Calculated properties

perovskite SrTiO$_3$ with 1 Ti replaced by Zr in a supercell of 4 formula units, P1 phase, (110) film epitaxially constrained to the SrRuO$_3$ lattice, pseudocubic axes a ≤ b, single domain at constant strain and 0 K by r²SCAN+rVV10 with PBEsol's Born charges and ε∞ (remark: this method missed its lab check; a very soft mode makes the permittivity uncertain normal to the film; for one orientation of the dopants; the cell is polar, so this may be a frozen ferroelectric's response; omits the quantum motion that keeps real SrTiO3 non-polar) → Tr(ε$_{static}$)/3 99.3, static ε$_r$ perpendicular to the film surface 135, static dielectric constant along a 102, static relative permittivity along the b axis 118, static k value in the c direction 77.7
Ti-doped m-Hf$_{0.5}$Zr$_{0.5}$O$_2$ (P21/c), 25 cat% Ti, 0 GPa, Hf$_{12}$Zr$_{12}$Ti$_8$O$_{64}$ quasirandom supercell, single configuration by HSE06 → average low-frequency dielectric constant at constant strain 23.2, minimum principal static dielectric constant (clamped, constant strain) 17.4, intermediate principal static κ at fixed strain 22.4, maximum principal value of the clamped static dielectric tensor (constant strain) 29.8
P21/c ZrO$_2$ doped with 6.25% Ce on cation sites, the dopants filling adjacent cation planes in turn perpendicular to the b axis of the polar phase, fully relaxed Zr$_{30}$Ce$_2$O$_{64}$ supercell by LDA → average low-frequency dielectric constant at constant strain 20.3, minimum principal static dielectric constant (clamped, constant strain) 16.8, intermediate principal static κ at fixed strain 21.1, maximum principal value of the clamped static dielectric tensor (constant strain) 23.1
t-ZrO$_2$:Ca (P42/nmc) with 3.12% Ca on the cation sublattice and 1.56% charge-compensating V_O on the O sublattice, ε$_{xx}$ = ε$_{yy}$ = +3% referred to the polar phase's (111) plane, this phase's own lowest-energy orientation, one SQS realization, Zr$_{31}$CaO$_{63}$ by r²SCAN+rVV10 (remark: this method missed its lab check; the tetragonal cell is distorted, and is tetragonal only on average; linear only in small fields) → average low-frequency dielectric constant at constant strain 39.7, static ε^S$_{33}$ in the film frame, fourfold axis at ~55° to the film normal 29.2, minimum principal static dielectric constant (clamped, constant strain) 20.9, intermediate principal static κ at fixed strain 35.9, maximum principal value of the clamped static dielectric tensor (constant strain) 62.3